Calculated properties

According to DFT-r2SCAN, neutral antisite copper on the germanium sublattice (CuGe) in Cu5Ge [C2/m] (36 atoms/cell) has a density of states within about 0.4 eV of the Fermi energy of 0.299 states/eV per atom. At the OFR2 level, Au substituting for Co in Co2AlSi2 [P-3m1] (1 in 12) shows a density of states within about 0.4 eV of the Fermi energy of 0.261 states/eV per atom. According to MS0, a tantalum-on-hafnium substitution (TaHf) (6-fold site) in Ge2Hf3 [P4/mbm] (16.7% Ta substitution) has a density of states within about 0.4 eV of the Fermi energy of 0.562 states/eV per atom. According to DFT-r2SCAN, Ni4O4STe3 [I4mm] has a density of states within about 0.4 eV of the Fermi energy of 0.506 states/eV per atom, a spin polarization around the Fermi energy of -7.92 % and a maximum site-projected spin moment of 1.359 Bohr magnetons.